Computed values

- Dy2O3(110) with a Ga2AsP(112) [zincblende (110)] overlayer: r2SCAN+rVV10 with HSE06 band edges (remark: 4f levels left out) valence offset (film less substrate) 3.44 eV, conduction offset (film less substrate) -0.30 eV
- Au(001) in contact with MgF2(110): r2SCAN+rVV10 with HSE06 band edges electron barrier 3.35 eV
- TaIr3/GaSb(100): r2SCAN interface energy 1.25 J/m²
- TiAl/6H-SiC(0001): r2SCAN with HSE06 band edges (remark: this method failed its lab check) electron barrier 0.65 eV, hole barrier 2.26 eV